BiInO2 (space group P63/mmc) was studied in r2SCAN with spin-orbit coupling, where its E_inv (r2SCAN, negative for inverted bands) equals 0.26 eV. Within r2SCAN with spin-orbit coupling, chalcopyrite cadmium tin diarsenide is found to have an E_inv (r2SCAN, negative for inverted bands) of -0.09 eV.